reaction Al(N(CH3)2)(hfac)* → Al(N(CH3)2)* + hfac* on Al/Cu-terminated θ-CuAl2(101), hfac: hexafluoroacetylacetonate; harmonic transition-state theory on optB88-vdW//rev-vdW-DF2 (remark: the same calculation in rev-vdW-DF2 missed its lab check on barriers; the surface itself rearranges; a much lower path may exist; DFT didn't follow the whole path); log10 of the forward rate constant in s⁻¹ (200 °C): -3.6; log10 of the forward rate constant in s⁻¹ (300 °C): -0.4; log10 of the forward rate constant in s⁻¹ (400 °C): 1.8; log10 of the backward rate constant in s⁻¹ (300 °C, per site at unit coverages): 9.9
the reaction CH3CH(CH3)OH* → CH3CH(CH3)O* + H* on Ru(0001) precovered with 1.3 dmpd per nm², 1.59 nm² cell, dmpd: 2,4-dimethylpentadienyl; harmonic transition-state theory on RPBE//rev-vdW-DF2 (remark: may be too fast, as any rise to the separated fragments isn't counted; the reactant is unbound in this method, so this means little); log10 of the forward rate constant in s⁻¹ (200 °C): 7.2; log10 of the forward rate constant in s⁻¹ (300 °C): 8.1; log10 of the forward rate constant in s⁻¹ (400 °C): 8.9
splitting of chemisorbed AlClI into adsorbed AlI and a chlorine adatom on Al-terminated NiAl(100); harmonic transition-state theory on r2SCAN+rVV10//rev-vdW-DF2 (remark: the same calculation in rev-vdW-DF2 missed its lab check on barriers); log10 of the forward rate constant in s⁻¹ (200 °C): 9.4; log10 of the forward rate constant in s⁻¹ (300 °C): 9.9; log10 of the forward rate constant in s⁻¹ (400 °C): 10.3; log10 of the backward rate constant in s⁻¹ (300 °C, per site at unit coverages): 5.4
reaction SiBr* + H* → HBr* + Si* on Si/Ti-terminated C54-TiSi2(131) (axes a < b < c); harmonic transition-state theory on RPBE//rev-vdW-DF2 (remark: a lower minimum lies just before the saddle; the saddle is mainly another motion than the bond's breaking); log10 of the forward rate constant in s⁻¹ (200 °C, per site at unit coverages): 11.2; log10 of the forward rate constant in s⁻¹ (300 °C, per site at unit coverages): 11.6; log10 of the forward rate constant in s⁻¹ (400 °C, per site at unit coverages): 11.9
loss of one O atom from adsorbed MoO2I2 to the Mo(110) surface, leaving MoOI2* and O*, at an aluminum precoverage of 14.3 atoms per nm², 1.12 nm² cell; harmonic transition-state theory on rev-vdW-DF2 (remark: this method missed its lab check on clean surfaces' barriers; it may split as it lands; may be too fast, as any rise to the separated fragments isn't counted); log10 of the forward rate constant in s⁻¹ (200 °C): 7.0; log10 of the forward rate constant in s⁻¹ (300 °C): 8.0; log10 of the forward rate constant in s⁻¹ (400 °C): 8.7
loss of one H atom from adsorbed CHCCHCHCC to the Rh(100) surface, leaving CCCHCHCC* and H*; harmonic transition-state theory on r2SCAN+rVV10//rev-vdW-DF2 (remark: the same calculation in rev-vdW-DF2 missed its lab check on barriers); log10 of the forward rate constant in s⁻¹ (200 °C): 6.5; log10 of the forward rate constant in s⁻¹ (300 °C): 7.8; log10 of the forward rate constant in s⁻¹ (400 °C): 8.6; log10 of the backward rate constant in s⁻¹ (300 °C, per site at unit coverages): 6.4
Si2Cl6* dissociation to SiCl2SiCl3* + Cl* on the (112) face of Si-terminated tetragonal MoSi2 carrying 1.8 C6H6 per nm², 1.65 nm² cell; harmonic transition-state theory on optB88-vdW//rev-vdW-DF2 (remark: the same calculation in rev-vdW-DF2 missed its lab check on clean surfaces' barriers; may be too fast, as any rise to the separated fragments isn't counted); log10 of the forward rate constant in s⁻¹ (200 °C): 5.4; log10 of the forward rate constant in s⁻¹ (300 °C): 6.6; log10 of the forward rate constant in s⁻¹ (400 °C): 7.5; log10 of the reaction probability per collision from the gas (300 °C, if the layer doesn't block it): -2.2
surface reaction CH3CH(ads) + O(ads) → CH2CH(ads) + OH(ads) on Ir(100); harmonic transition-state theory on rev-vdW-DF2 (remark: this method missed its lab check on barriers); log10 of the forward rate constant in s⁻¹ (200 °C, per site at unit coverages): 4.4; log10 of the forward rate constant in s⁻¹ (300 °C, per site at unit coverages): 5.8; log10 of the forward rate constant in s⁻¹ (400 °C, per site at unit coverages): 6.8; log10 of the backward rate constant in s⁻¹ (300 °C, per site at unit coverages): 1.2
dissociation of adsorbed SiCl4 into adsorbed SiCl3 and Cl on the Si/Ti-terminated Ti5Si3(0001) surface; harmonic transition-state theory on rev-vdW-DF2 (remark: this method missed its lab check on barriers; the program warned about an electronic state; the barrier may be too low, as DFT didn't follow the whole path); log10 of the forward rate constant in s⁻¹ (200 °C): 12.2; log10 of the forward rate constant in s⁻¹ (300 °C): 12.2; log10 of the forward rate constant in s⁻¹ (400 °C): 12.3; log10 of the backward rate constant in s⁻¹ (300 °C, per site at unit coverages): -8.5; log10 of the reaction probability per collision from the gas (300 °C): 0.0
the reaction Ni(iPr-dad)2* → Ni(iPr-dad)* + iPr-dad* on Ni/Si-terminated NiSi(111) precovered with 0.6 iPr-dad per nm², 1.54 nm² cell, iPr-dad: 1,4-diisopropyl-1,4-diazabutadiene; harmonic transition-state theory on optB88-vdW//rev-vdW-DF2 (remark: the same calculation in rev-vdW-DF2 missed its lab check on clean surfaces' barriers; the layer rearranges into a higher form than its reference, and a lower one may exist; DFT didn't follow the whole path; may be too fast, as any rise to the separated fragments isn't counted); log10 of the forward rate constant in s⁻¹ (200 °C): 7.7; log10 of the forward rate constant in s⁻¹ (300 °C): 8.7; log10 of the forward rate constant in s⁻¹ (400 °C): 9.4
Nb(CH3)3Cl2* + H* → Nb(CH3)2Cl2* + CH4* on NbSi2(10-12) (Si termination, precovered with 9.8 H per nm²), 1.53 nm² cell; harmonic transition-state theory on rev-vdW-DF2 (remark: this method missed its lab check on clean surfaces' barriers; the layer rearranges into a higher form than its reference, and a lower one may exist; may be too fast, as any rise to the separated fragments isn't counted); log10 of the forward rate constant in s⁻¹ (200 °C, per site at unit coverages): 8.2; log10 of the forward rate constant in s⁻¹ (300 °C, per site at unit coverages): 9.2; log10 of the forward rate constant in s⁻¹ (400 °C, per site at unit coverages): 9.8
Pt(CO)2(a) → Pt(CO)(a) + CO(a) on the platinum (111) surface; harmonic transition-state theory on optB88-vdW//rev-vdW-DF2 (remark: the same calculation in rev-vdW-DF2 missed its lab check on barriers); log10 of the forward rate constant in s⁻¹ (200 °C): 11.3; log10 of the forward rate constant in s⁻¹ (300 °C): 11.6; log10 of the forward rate constant in s⁻¹ (400 °C): 11.8; log10 of the backward rate constant in s⁻¹ (300 °C, per site at unit coverages): 10.2
dissociation of adsorbed AlI into adsorbed Al and I on Al/Rh-terminated RhAl(110) precovered with 8.9 O per nm², 1.01 nm² cell; harmonic transition-state theory on RPBE//rev-vdW-DF2 (remark: the surface itself rearranges; may include a further rebuilding of the surface); log10 of the forward rate constant in s⁻¹ (200 °C): 0.2; log10 of the forward rate constant in s⁻¹ (300 °C): 2.3; log10 of the forward rate constant in s⁻¹ (400 °C): 3.8; log10 of the backward rate constant in s⁻¹ (300 °C, per site at unit coverages): 5.8
CH3NC(CH3)(O)NCH3(a) → CH3NC(CH3)O(a) + CH3N(a) on the copper (111) surface; harmonic transition-state theory on optB88-vdW//rev-vdW-DF2 (remark: the same calculation in rev-vdW-DF2 missed its lab check on barriers); log10 of the forward rate constant in s⁻¹ (200 °C): 10.7; log10 of the forward rate constant in s⁻¹ (300 °C): 11.2; log10 of the forward rate constant in s⁻¹ (400 °C): 11.6; log10 of the backward rate constant in s⁻¹ (300 °C, per site at unit coverages): -3.8
CH3CC* → CH2CC* + H* step on Al-terminated D0₂₃-ZrAl3(110); harmonic transition-state theory on r2SCAN+rVV10//rev-vdW-DF2 (remark: the same calculation in rev-vdW-DF2 missed its lab check on barriers); log10 of the forward rate constant in s⁻¹ (200 °C): 2.1; log10 of the forward rate constant in s⁻¹ (300 °C): 3.9; log10 of the forward rate constant in s⁻¹ (400 °C): 5.2; log10 of the backward rate constant in s⁻¹ (300 °C, per site at unit coverages): 3.6
the reaction SiIN(C(CH3)(NCH(CH3)2))(CH(CH3)2)* → iPr-amd* + SiI* on Co/Si-terminated CoSi2(110), iPr-amd: N,N'-diisopropylacetamidinate; harmonic transition-state theory on rev-vdW-DF2 (remark: this method missed its lab check on barriers; no saddle, as the path falls straight to the products); log10 of the forward rate constant in s⁻¹ (200 °C): 9.3; log10 of the forward rate constant in s⁻¹ (300 °C): 9.8; log10 of the forward rate constant in s⁻¹ (400 °C): 10.1; log10 of the backward rate constant in s⁻¹ (300 °C, per site at unit coverages): 3.2
reaction acac* → CH3C(O)CHC(CH2)O* + H* on Al/Cu-terminated η2-CuAl(001) (axes b < c < a), acac: acetylacetonate; harmonic transition-state theory on RPBE//rev-vdW-DF2; log10 of the forward rate constant in s⁻¹ (200 °C): 0.9; log10 of the forward rate constant in s⁻¹ (300 °C): 2.7; log10 of the forward rate constant in s⁻¹ (400 °C): 4.0; log10 of the backward rate constant in s⁻¹ (300 °C, per site at unit coverages): 1.2
decomposition of surface-bound C2H4 to 2 surface-bound CH2 fragments on aluminum/ruthenium-terminated RuAl(110); harmonic transition-state theory on optB88-vdW//rev-vdW-DF2 (remark: the same calculation in rev-vdW-DF2 missed its lab check on barriers); log10 of the forward rate constant in s⁻¹ (200 °C): 0.8; log10 of the forward rate constant in s⁻¹ (300 °C): 3.0; log10 of the forward rate constant in s⁻¹ (400 °C): 4.5; log10 of the backward rate constant in s⁻¹ (300 °C, per site at unit coverages): 4.5; log10 of the reaction probability per collision from the gas (300 °C): -2.8
the reaction SiH2I2* → SiH2I* + I* on Ru/Si-terminated CsCl-type RuSi(110) precovered with 12.3 F per nm², 0.97 nm² cell; harmonic transition-state theory on RPBE//rev-vdW-DF2 (remark: the surface itself rearranges; the layer rearranges into a lower form than its reference; an adsorbed state may be short-lived; it may split as it lands; the layer has a lower arrangement that the search missed; counts from the reactant's rearranged layer; the top may be too high, as its layer is in a higher form than the reactant's; may include a further rebuilding of the surface; only an estimate, as no saddle converged; further bonds break past the saddle; the reactant is unbound in this method, so this means little); log10 of the forward rate constant in s⁻¹ (200 °C): -9.6; log10 of the forward rate constant in s⁻¹ (300 °C): -5.9; log10 of the forward rate constant in s⁻¹ (400 °C): -3.3
reaction SiH3N(CH3)2* → SiH2N(CH3)2* + H* on Ni-terminated δ-Ni2Si(100) (axes b < a < c) precovered with 2.9 PF3 per nm², 1.05 nm² cell; harmonic transition-state theory on rev-vdW-DF2 (remark: this method missed its lab check on clean surfaces' barriers; the layer rearranges into a higher form than its reference, and a lower one may exist; an adsorbed state may be short-lived; it may split as it lands; may be too fast, as any rise to the separated fragments isn't counted); log10 of the forward rate constant in s⁻¹ (200 °C): 13.0; log10 of the forward rate constant in s⁻¹ (300 °C): 13.1; log10 of the forward rate constant in s⁻¹ (400 °C): 13.1
reaction SiCl4* → SiCl3* + Cl* on Si-terminated IrSi(011) (axes b < a < c) precovered with 3.8 PF3 per nm², 1.57 nm² cell; harmonic transition-state theory on RPBE//rev-vdW-DF2 (remark: may be too fast, as any rise to the separated fragments isn't counted; the reactant is unbound in this method, so this means little); log10 of the forward rate constant in s⁻¹ (200 °C): -13.3; log10 of the forward rate constant in s⁻¹ (300 °C): -8.9; log10 of the forward rate constant in s⁻¹ (400 °C): -5.8
reaction Hf(CH3)(Cp)* → Hf(Cp)* + CH3* on Si-terminated HfSi(210) (axes b < c < a); harmonic transition-state theory on RPBE//rev-vdW-DF2; log10 of the forward rate constant in s⁻¹ (200 °C): -1.5; log10 of the forward rate constant in s⁻¹ (300 °C): 1.0; log10 of the forward rate constant in s⁻¹ (400 °C): 2.8; log10 of the backward rate constant in s⁻¹ (300 °C, per site at unit coverages): 10.6
dissociation of surface-bound cyclo[C(CH2CH3)CH2CH2CH2CH2] into cyclo[C(CH2CH3)CH2CH2CH2CH]* and H* on Ni2Al3(10-11) terminated by Al; harmonic transition-state theory on optB88-vdW//rev-vdW-DF2 (remark: the same calculation in rev-vdW-DF2 missed its lab check on barriers); log10 of the forward rate constant in s⁻¹ (200 °C): 3.3; log10 of the forward rate constant in s⁻¹ (300 °C): 5.1; log10 of the forward rate constant in s⁻¹ (400 °C): 6.4; log10 of the backward rate constant in s⁻¹ (300 °C, per site at unit coverages): 0.3
splitting of chemisorbed SiClI3 into adsorbed SiClI2 and an iodine adatom on Si-terminated Mo5Si3(110); harmonic transition-state theory on r2SCAN+rVV10//rev-vdW-DF2 (remark: the same calculation in rev-vdW-DF2 missed its lab check on barriers); log10 of the forward rate constant in s⁻¹ (200 °C): -1.2; log10 of the forward rate constant in s⁻¹ (300 °C): 1.3; log10 of the forward rate constant in s⁻¹ (400 °C): 3.0; log10 of the backward rate constant in s⁻¹ (300 °C, per site at unit coverages): -3.1; log10 of the reaction probability per collision from the gas (300 °C): 0.0
the reaction Co(cyclo[C(CHCH3)CHCHCHCH])(EtCp)* → Co(EtCp)* + cyclo[C(CHCH3)CHCHCHCH]* on Co(0001); harmonic transition-state theory on optB88-vdW//rev-vdW-DF2 (remark: the same calculation in rev-vdW-DF2 missed its lab check on barriers; an adsorbate's ring lies on the surface, and has nearly left its metal); log10 of the forward rate constant in s⁻¹ (200 °C): 2.6; log10 of the forward rate constant in s⁻¹ (300 °C): 4.4; log10 of the forward rate constant in s⁻¹ (400 °C): 5.7
reaction Al(CH3)3* → Al(CH3)2* + CH3* on Al/Sc-terminated Al3Sc(111) precovered with 2.5 Me-amd per nm², 2.03 nm² cell, Me-amd: N,N'-dimethylacetamidinate; harmonic transition-state theory on r2SCAN+rVV10//rev-vdW-DF2 (remark: the same calculation in rev-vdW-DF2 missed its lab check on clean surfaces' barriers; the layer rearranges into a higher form than its reference, and a lower one may exist; the barrier may be too high, as the path starts above the reactants' lowest state; the surface itself rearranges); log10 of the forward rate constant in s⁻¹ (200 °C): 3.1; log10 of the forward rate constant in s⁻¹ (300 °C): 4.6; log10 of the forward rate constant in s⁻¹ (400 °C): 5.7